compound & system & method & remark & result \\
\hline
pair of neutral Co and Lu atoms in vacuum & most stable electronic state found, E = 0 for the dissociated atoms & scalar-relativistic r2SCAN & not checked against measurements; r2SCAN's free Co atom has a configuration that isn't the lowest in CCSD(T) & interaction energy (1 Å apart) 119.6 eV; interaction energy (1.1 Å apart) 69.58 eV; interaction energy (1.2 Å apart) 39.80 eV; interaction energy (1.3 Å apart) 21.84 eV; interaction energy (1.4 Å apart) 11.12 eV; interaction energy (1.5 Å apart) 4.850 eV \\
an isolated pair of neutral Al and Zr atoms & lowest electronic state found, relative to the separate atoms & scalar-relativistic Hartree-Fock & not checked against measurements & interaction energy (0.2 Å apart) 9737.4 eV; interaction energy (0.25 Å apart) 6006.5 eV; interaction energy (0.3 Å apart) 3912.9 eV; interaction energy (0.35 Å apart) 2688.2 eV; interaction energy (0.4 Å apart) 1933.7 eV; interaction energy (0.45 Å apart) 1431.1 eV \\
an isolated pair of neutral Ni and Re atoms & lowest electronic state found, relative to the separate atoms & scalar-relativistic ωB97M-V & not checked against measurements & interaction energy (0.8 Å apart) 406.0 eV; interaction energy (0.9 Å apart) 235.5 eV \\
pair of neutral C and Cs atoms in vacuum & most stable electronic state found, E = 0 for the dissociated atoms & scalar-relativistic PBE0 & not checked against measurements & interaction energy (0.45 Å apart) 945.2 eV; interaction energy (0.5 Å apart) 705.9 eV; interaction energy (0.6 Å apart) 407.7 eV; interaction energy (0.7 Å apart) 249.5 eV; interaction energy (0.8 Å apart) 160.7 eV; interaction energy (0.9 Å apart) 106.2 eV \\
pair of neutral Mg and Re atoms in vacuum & most stable electronic state found, E = 0 for the dissociated atoms & scalar-relativistic r2SCAN & not checked against measurements & interaction energy (0.25 Å apart) 8533.5 eV; interaction energy (0.3 Å apart) 5423.4 eV; interaction energy (0.35 Å apart) 3622.0 eV; interaction energy (0.4 Å apart) 2520.6 eV; interaction energy (0.45 Å apart) 1802.7 eV; interaction energy (0.5 Å apart) 1308.0 eV \\
an isolated pair of neutral O and Hf atoms & lowest electronic state found, relative to the separate atoms & scalar-relativistic LDA & not checked against measurements & interaction energy (0.5 Å apart) 838.7 eV; interaction energy (0.6 Å apart) 455.4 eV; interaction energy (0.7 Å apart) 250.3 eV \\
pair of neutral Na and Ni atoms in vacuum & most stable electronic state found, E = 0 for the dissociated atoms & scalar-relativistic Hartree-Fock & not checked against measurements & interaction energy (1 Å apart) 51.66 eV; interaction energy (1.1 Å apart) 32.70 eV; interaction energy (1.2 Å apart) 21.25 eV; interaction energy (1.3 Å apart) 14.38 eV; interaction energy (1.4 Å apart) 10.19 eV; interaction energy (1.5 Å apart) 7.566 eV \\
pair of neutral Ti and Hg atoms in vacuum & most stable electronic state found, E = 0 for the dissociated atoms & scalar-relativistic CCSD(T) & not checked against measurements & interaction energy (1.1 Å apart) 112.5 eV; interaction energy (1.2 Å apart) 74.70 eV; interaction energy (1.3 Å apart) 50.52 eV; interaction energy (1.4 Å apart) 34.83 eV; interaction energy (1.5 Å apart) 24.28 eV; interaction energy (1.6 Å apart) 16.83 eV \\
pair of neutral Ne and As atoms in vacuum & most stable electronic state found, E = 0 for the dissociated atoms & scalar-relativistic PBE0 & not checked against measurements & interaction energy (0.15 Å apart) 10967.7 eV; interaction energy (0.2 Å apart) 6328.1 eV; interaction energy (0.25 Å apart) 4049.9 eV; interaction energy (0.3 Å apart) 2661.2 eV; interaction energy (0.35 Å apart) 1804.4 eV; interaction energy (0.4 Å apart) 1262.3 eV \\
pair of neutral Be and V atoms in vacuum & most stable electronic state found, E = 0 for the dissociated atoms & scalar-relativistic MP2 & not checked against measurements & interaction energy (0.3 Å apart) 886.4 eV; interaction energy (0.35 Å apart) 607.5 eV; interaction energy (0.4 Å apart) 432.3 eV; interaction energy (0.45 Å apart) 318.4 eV; interaction energy (0.5 Å apart) 241.2 eV; interaction energy (0.6 Å apart) 144.4 eV \\
pair of neutral K and Cd atoms in vacuum & most stable electronic state found, E = 0 for the dissociated atoms & scalar-relativistic CCSD(T) & not checked against measurements & interaction energy (0.7 Å apart) 560.2 eV; interaction energy (0.8 Å apart) 335.8 eV; interaction energy (0.9 Å apart) 211.0 eV; interaction energy (1 Å apart) 138.5 eV; interaction energy (1.1 Å apart) 93.73 eV; interaction energy (1.2 Å apart) 64.58 eV \\
pair of neutral S and Ta atoms in vacuum & most stable electronic state found, E = 0 for the dissociated atoms & scalar-relativistic LDA & not checked against measurements & interaction energy (0.25 Å apart) 10774.4 eV; interaction energy (0.3 Å apart) 6848.8 eV; interaction energy (0.35 Å apart) 4573.9 eV; interaction energy (0.4 Å apart) 3168.9 eV; interaction energy (0.45 Å apart) 2238.8 eV; interaction energy (0.5 Å apart) 1602.9 eV \\